| crystal | symmetry | method | Voigt–Reuss–Hill shear modulus [GPa] | VRH Young's modulus [GPa] | maximum phonon frequency at Γ (simulation cell) [1/cm] | VRH Poisson's ratio | longitudinal wave velocity of the polycrystalline aggregate [km/s] | polycrystalline transverse sound velocity [km/s] |
|---|---|---|---|---|---|---|---|---|
| Cd3Zn3Se2Te4 | Pm | PET-MAD-S 1.6 (machine-learned potential) | 18.57 | 48.89 | 205.5 | 0.316 | 3.507 | 1.819 |